First-principles data

r2SCAN+U gives FeNa2NiO4 in C2/m (remark: the magnetic order is undecided) a maximum local magnetic moment of 4.01 μ_B, a saturation magnetisation μ_0M_s of 0.86 T and an energy advantage of parallel spin alignment over the best alternative arrangement of 0.0 meV per magnetic atom.
GGA-PBEsol gives Ba3Lu2O6 in R-3c a ΔEf of -3.1 eV/atom.
r²SCAN predicts that Ba2Pd6Zn11 in R-3m has a volumetric mass density of 8.36 g/cc, a cohesive energy (E_coh) of 2.81 eV/atom and a N(EF) of 0.44 per eV per atom.
PBEsol+DMFT at 600 K, paramagnetic gives CsFeO2 in Ima2 (double counting: following, kelvin: 600) a DMFT gap in the paramagnetic phase of 3.8 eV, a largest long-lived local moment of the paramagnet along a single axis from dynamical mean-field theory of 4.6 μ_B and a largest unscreened (instantaneous) local moment along one axis within DMFT of 4.66 μ_B.
r2SCAN+U fit to orders gives F3Mn2O in Cmcm (transition: Curie) a TC^MFA (total-energy mapping) of 311 K, a Curie–Weiss temperature ΘCW from exchange parameters fitted to magnetic orderings of 276 K, a magnon bandwidth from energy mapping of 70 meV and a spin-wave stiffness D from energy mapping of 35 meV Å².
r²SCAN predicts that Mn2Ni2IrGa5 in P4/mmm has a ΔEf of -0.3 eV/atom.
r2SCAN+rVV10 predicts that AsHo3S6 in R3 has a cell volume per atom of 24 Å³/atom.
GGA-PBE gives B4Ir4Na in P4_2/n a ΔEf of -0.3 eV/atom.